Simulation summary

SnCr2MgSe6 [R3] was studied in r²SCAN and HSE06, where its strongest infrared line equals 268 cm-1, its strongest infrared line's intensity equals 712 km/mol, its total infrared intensity equals 2740 km/mol and its highest polar longitudinal frequency equals 286 cm-1.

Within PBEsol+SOC, SnCa2Ge2 [P4/mbm] is found to have a superconducting temperature at other mu star (0.10) of 1.4 K and a superconducting temperature at other mu star (0.16) of 0.38 K.

Within r²SCAN+rVV10, Sr2BiGaSe5 [Cmc21] (at 300 K) is found to have a median speed (heat carriers along the worst direction) of 1.3 km/s and a median lifetime (heat carriers along the worst direction) of 18 ps.

Within r²SCAN+SOC, holes in Sc7CoCl12 [R-3] (remark: The undoped crystal's own electrons and holes change the coefficient by 10 μV/K or more up to 10¹⁹ per cm³ at 300 K, up to 10²¹ at 600 K and up to 10²¹ at 900 K, and the second set's often at heavier doping and lower temperature too. Those values hang on the gap, and on giving electrons and holes the same relaxation time. r2SCAN usually makes a gap too narrow. HSE06 gives these bands a gap of 0.65 eV) is found to have a Seebeck coefficient at 900 K (doping 1e+18 per cm³) of 162 μV/K, a Seebeck coefficient at 900 K (doping 1e+19 per cm³) of 162 μV/K, a Seebeck coefficient at 900 K (doping 1e+20 per cm³) of 164 μV/K and a Seebeck coefficient at 900 K (doping 1e+21 per cm³) of 155 μV/K.